Zr3MoC2N2 (Cm) by SevenNet-l3i5 (machine-learned potential) (remark: without LO-TO splitting) => top optical phonon 614 cm⁻¹
ScZr5Zn4 (P4/mmm), Ga substituting for Zn (site 1 of 2), 1 in 16 by DFT (PBEsol) (remark: doubtful: it relaxed to a cell whose proportions differ from the given one's by over 8%) => density of states within about 0.4 eV of the Fermi level 0.865 states/eV per atom
BaMg2PtAu (I4mm), neutral C interstitial, 25-atom cell, from the pure elements by DFT (PBEsol) => defect formation energy 1.92 eV
Hf2S3Se (P21/m), sheet, 2 layers by r2SCAN+rVV10 => electron affinity 5.09 eV
MgLu2TiO6(010) surface (P21/c), 11.1 Å film by DFT (r2SCAN) => electron affinity 2.86 eV
AgCuZn2(11-20) surface (R-3m), 6.9 Å film by DFT (PBEsol) => mean distance to the nearest neighbour 2.542 Å, distance between the film's outermost nuclei 5.757 Å, shortest distance between two atoms 2.422 Å
PbCdSn2Te2Se2 (Pmmm) by DFT (PBEsol) => energy of formation -0.34 eV per atom
Sr3ZrFe2O9 (P-3m1), neutral oxygen vacancy (V_O) (next to 1 Fe and 1 Zr), 45-atom cell by r2SCAN+rVV10 => density of states within about 0.4 eV of the Fermi level 0.112 states/eV per atom, spin polarisation near the Fermi level 3.38 %, net spin moment of the cell 25.98 μB, largest spin moment on one atom 3.774 μB
RbKPtTe2 (Imm2) by DFT (PBEsol) => shear modulus (Hill average) 10.12 GPa, Young's modulus (Hill average) 26.71 GPa, Poisson's ratio (Hill average) 0.319, longitudinal speed of sound in a polycrystal 2.567 km/s, transverse speed of sound in a polycrystal 1.323 km/s, elastic Debye temperature 137.5 K
KCdAs (P4/nmm), (100) surface, 6.8 Å film by DFT (r2SCAN) => surface energy 0.48 J/m²
BaCu2Sb2Se6 (P-1), bismuth at the selenium position (Bi_Se) (next to 1 Cu and 2 Sb), 1 in 18 by hybrid DFT (HSE06) (remark: doubtful: it includes the strain energy of another functional's geometry) => substitution energy 1.73 eV
Ca7ZnRu2O12 (R32) by DFT (PBEsol) => energy of formation -2.38 eV per atom